Computed values

formula & method & remark & work of separation per unit area [J m-2] \\
\hline
P6/mmm ScB2(0001) on F-43m InP(111)B & r2SCAN+rVV10 & this method failed a lab check: work of separation & 3.23 \\